Computed values

At the DFT-HSE06 level, oxygen vacancy near the a-HfO$_2$/a-InGa$_3$Zn$_2$O$_8$ interface (at a depth of 2.0 Å in amorphous HfO$_2$ from interface 2, 3-fold coordinated by Hf) (remark: one site in one model; not converged with the cell's size; a charge may be bound only by the small cell; a lower structure may be missing; this method missed its lab check) shows an effective correlation energy U (charge +1) of -0.08 eV. At the DD-PBE0 on HSE06 geometries level, a N-on-O antisite (NO) in sinoite (N$_2$OSi$_2$) (charge 0, spin 1/2, about Cs symmetry, nucleus: O with 2 Si at 1.62 Å, 5.19 Å from the atom with the most spin, mean of 2 alike) shows an isotropic ¹⁷O hyperfine coupling a of -2.23 MHz, an axial ¹⁷O hyperfine coupling b (A∥ = a + 2b) of -0.37 MHz, a quadrupole coupling eQVzz/h of ¹⁷O of -5.35 MHz and a net spin on the atom (in its Voronoi cell) of 0.002 electrons. At the rev-vdW-DF2 level, an ordered monolayer of the aminosilane C6H17NSi (O-H* + R-SiMe2(NMe2) → O-SiMe2R* + HNMe2, R = ethyl) on low-cristobalite SiO$_2$(101) with single (non-geminal) silanols at an areal density of 4.9 nm⁻² (Γ = 2.45 molecules nm⁻², 2/cell) (remark: this kind of calculation missed its lab check) shows a monolayer thickness (from the uncoated surface's top atom to the molecules', not counting H) of 3.1 Å. According to LAK on r2SCAN geometries, 4H-SiC:Bi (P63mc, [Bi] = 1.0×10²¹ cm⁻³, 2.08% of Si sites) (uncharged dopants in a regular array, each on a quasi-cubic site next to 4 carbon atoms, r2SCAN lattice as before doping, 3m symmetry at the dopant, SOC ignored) (remark: not checked against measurements; another form is close in energy, and other methods may prefer it) has a shift on doping of the lowest level into which the conduction band edge splits (majority spin) of -0.762 eV, a spectral weight of the lowest level into which the conduction band edge splits (majority spin) of 10 %, a shift on doping of the second-lowest level into which the conduction band edge splits (majority spin) of -0.071 eV, a spectral weight of the second-lowest level into which the conduction band edge splits (majority spin) of 65 %, a shift on doping of the third-lowest level into which the conduction band edge splits (majority spin) of 0.052 eV and a spectral weight of the third-lowest level into which the conduction band edge splits (majority spin) of 18 %. At the transition-state theory on optB88-vdW//r2SCAN+rVV10 level, tetrakis(tert-butoxo)hafnium adsorbed on a full inhibitor layer of aniline (bound by aniline + OH* → C6H6N* + H2O; 4.2 per nm²) on amorphous HfO$_2$ with 6.7 OH/nm² (simulation cell cross-section 1.19 nm²) (remark: not checked against measurements; crowded by its periodic images; one patch of a glass that a learned potential made; with estimated vibrations) shows a Arrhenius activation energy of molecular desorption (250 °C) of 1.30 eV, a log10 of the rate constant of molecular desorption in s⁻¹ (150 °C) of 5.3, a log10 of the rate constant of molecular desorption in s⁻¹ (250 °C) of 8.3 and a log10 of the rate constant of molecular desorption in s⁻¹ (350 °C) of 10.3. According to HISS, the Rh interstitial (Rh$_{\mathrm{i}}$) in 4H-CSi (total magnetic moment 2 μB for q = +1 and 1 μB for q = 0, metastable configuration at q = 0) (remark: the spin is unsure; this method missed its lab check) has a transition level above valence band (+1/0) of 1.87 eV and a transition level below conduction band (+1/0) of 1.81 eV. At the r2SCAN on r2SCAN+rVV10 geometries level, one NH3 molecule in Si$_{22}$C$_{22}$O$_{33}$H$_{66}$ supercell representing low-k OSG (SiCOH) with one terminal methyl per Si (bottleneck geometry for a single cell: centre to nearest atom of the empty glass 1.5 Å, shortest guest–glass separation H···H 2.00 Å) (remark: not checked against measurements; the glass is a bond-switching model; one of the path's saddles is unconfirmed, so the barrier may be too low) shows a barrier to permeation (highest point of the easiest path through the glass, relative to the free gas) of 0.47 eV and a barrier to diffusion (highest point of the easiest path through the glass, relative to the lowest site) of 0.65 eV. At the PBE0-D3(BJ)//ωB97X-D3(BJ) level, Br⁻ formation from gaseous ReBr$_3$ by electron-induced ion-pair dissociation, leaving ReBr$_2$⁺ (remark: not checked against measurements) shows a thermochemical threshold energy at 0 K of 8.15 eV. At the LDA on r2SCAN geometries level, slip by [001] on (100) in BeCu (Pm-3m) (remark: not checked against measurements) shows a unstable stacking fault energy (relaxed only along the normal) of 1812 mJ/m². According to transition-state theory on rev-vdW-DF2//r2SCAN+rVV10, MoOF4 adsorbed on a full inhibitor layer of aniline (bound by aniline → C6H6N* + ½ H2; 4.5 per nm²) on pristine (100) surface of TiN (simulation cell cross-section 1.78 nm²) (remark: not checked against measurements; the adsorbed precursor is ionized, so this holds only at about one per cell; with estimated vibrations) has a Arrhenius activation energy of molecular desorption (400 °C) of 0.57 eV, a log10 of the rate constant of molecular desorption in s⁻¹ (250 °C) of 10.4, a log10 of the rate constant of molecular desorption in s⁻¹ (400 °C) of 11.6 and a log10 of the rate constant of molecular desorption in s⁻¹ (550 °C) of 12.4. At the LC-ωPBE-D3(BJ)/SMD//B3LYP-D4 level, the aqueous cleavage of the Si-N bond of SiF3-NHSiH3 (a cluster model of silicon nitride) by NH2O⁻ (3 further explicit waters, etchant at 1 mol/L, associative path) (remark: this method missed its lab check; no saddle was found, so a constrained structure stands in for it) shows a Gibbs energy of the sixth transition state relative to the separated reactants (Si-N breaks, 25 °C) of -68.3 kJ/mol. According to r2SCAN + Boltzmann transport with a constant relaxation time, BaIr$_2$Si$_2$ (P2$_1$/c) (r2SCAN-optimized geometry with lattice parameters b < c < a) (remark: this method missed its lab check on Hall coefficients for a constant mean free path; so anisotropic that a polycrystal's value can lie far from the mean) has an ordinary weak-field Hall coefficient at 295 K (negative if electron-like) (averaged over directions) of 1.70 ×10⁻¹⁰ m³/C. According to r2SCAN+rVV10, the 180° domain wall on (11-20) in wurtzite Al0.750Gd0.250N (the armchair inversion boundary, one random arrangement of 240 sites) has a lattice constant a (of a single domain) of 3.286 Å and a lattice constant c (of a single domain) of 5.185 Å. At the DFT-HSE06 level, vanadium at a substitutional site in Si (charge 0, spin 1/2, about D2d symmetry, nucleus: Si with 4 Si at 2.35 to 2.36 Å, 3.88 Å from the atom with the most spin, mean of 8 alike) (remark: the ground state is unsure; sensitive to the k-mesh) shows a net spin on the atom (in its Voronoi cell) of -0.003 electrons, a net s spin on the atom (in its PAW sphere) of 0.001 electrons and a net d spin on the atom (in its PAW sphere) of -0.001 electrons. According to B3LYP-D4/C-PCM, the second TS in the Hf-O bond-breaking reaction of the HfO$_2$ model cluster Hf(OH)$_3$-OHf(OH)$_3$ with HF$_2$⁻(aq) (no further explicit waters, etchant at 1 mol/L, a path on which the metal first binds the new group; at this point: Hf-F forms) has a Hf-O distance (bond to the leaving group) of 1.985 Å, a magnitude of the imaginary frequency of 87 cm-1, a Hf-F distance (forming bond) of 3.007 Å and an angle between the forming bond and the bond to the leaving group of 85 degrees. At the DFT-r2SCAN level, Al at the coincidence interface of Cu(111) with Ru(0001) (one solute atom per 0.72 nm², matched at 13:12 surface cells, rotated by 16.1°, Ru strained by -2.7% and -2.7%) (remark: this method missed its lab check; an idealized interface, with no sites tried inside the Ru; the conductor would break within itself first) shows a Rice-Wang change in the work of separation per solute atom (negative if embrittling) (solute on the Ru fracture surface) of 0.73 eV and a change in the work of separation per area (solute on the Ru fracture surface) of 0.16 J/m². According to r2SCAN-D4//ωB97X-D3(BJ), gaseous RuH⁻ (triplet, anion of: ruthenium monohydride) has an electronic energy of the quintet relative to the triplet of 0.33 eV. At the DFT-PBEsol level, N migration by the interstitial mechanism in C54 TiSi2 (Fddd) (path: the lowest for long-range travel along one line) (remark: not checked against measurements) shows a migration barrier of 0.86 eV. At the rev-vdW-DF2 level, gaseous Al(C9H15N2)(Me)2 (C9H15N2 has SMILES CC(C)(C)NCc1ccc[n-]1) (from the crystal with space group P21/c, 4 formula units per primitive cell) shows a dipole moment of 5.47 D, a mean Al-N bond length of 1.985 Å and a mean Al-C bond length of 1.972 Å. According to DD-PBE0 on r2SCAN geometries, an interstitial Mg atom in fluorinated silicate glass (SiOF) containing 7% F (energetically preferred site of each cell, arithmetic mean over cells) (remark: not checked against measurements; the glass is a bond-switching model) has a transition level above valence band (+2/0) of 6.67 eV. According to DFT-r2SCAN, the 12 non-hydroxyl O atoms (those within 4 Å of the defect) at interstitial H (charge +1; as a hydroxyl; nearest metals In at 2.6 Å, Zn at 2.6 Å, In at 2.7 Å, In at 3.1 Å and In at 3.2 Å) in amorphous ternary oxide containing indium and zinc in a mole ratio of 2 to 1 (remark: not checked against measurements; a learned potential made the glass; includes a lasting rearrangement of the glass; without the cell's charged background, about 0.2 eV higher per unit of positive charge) has a mean initial-state O 1s binding-energy shift (relative to the same atoms without the defect) of 0.12 eV. At the optB88-vdW//rev-vdW-DF2 level, the reaction Rh(CH2CHCH2)(CO)* → Rh(CO)* + CH2CHCH2* on Rh(211) (remark: the same calculation in rev-vdW-DF2 missed its lab check; no saddle, and the path may rise further) shows an energy of the proposed path's top above the adsorbed reactant of 0.00 eV. At the DFT-r2SCAN level, an In atom (neighbours O at 2.00, 2.06, 2.11 and 2.14 Å; nearest metal Zn at 2.91 Å; 2.48 Å from the defect) at an O vacancy (charge +1; the missing O was bonded to 2 In and 1 Zn; nearest metals Zn at 1.9 Å, In at 2.3 Å, In at 2.5 Å, Ga at 3.1 Å and Ga at 3.8 Å) in amorphous InGaZnO4 of low density (5.24 g/cm³) (remark: a learned potential made the glass; this form is never the stable one in HSE06) shows a net s spin on the atom (in its PAW sphere) of 0.003 electrons, a net p spin on the atom (in its PAW sphere) of 0.001 electrons and a net d spin on the atom (in its PAW sphere) of 0.002 electrons. At the r2SCAN+rVV10//rev-vdW-DF2 level, AlH3(N(CH3)3) adsorbed on Al/Ni-terminated NiAl(110) precovered with 4.3 CO per nm² (cell cross-section 0.94 nm^2) (remark: the same calculation in rev-vdW-DF2 missed its lab check on clean surfaces) shows an adsorption energy (negative if bound) of -2.45 eV and a change in adsorption energy from the clean surface (positive if weaker) of -0.10 eV.